Calculated properties

FH4MnO5P (P-1, No. 2), Mn-site Cr, 1 in every 4 substituted by r2SCAN+rVV10 => M_tot per cell 19 μ_B, maximum site-projected spin moment 4.425 μ_B
ClPrTe (P4/nmm, No. 129), Cl-site Se, x_Se = 25% by PBEsol (remark: doubtful) => M_tot per cell 7.223 μ_B, maximum site-projected spin moment 1.926 μ_B
NiTeO4 (P21/c), N substituting for O (next to 2 Ni and 1 Te), 1 in 24 by TM => M_tot per cell 1 μ_B, maximum site-projected spin moment 1.635 μ_B
β-gallium telluride, Ga-site Co, 1 in every 16 substituted by RS-DDH => M_tot per cell 2 μ_B, maximum site-projected spin moment 2.119 μ_B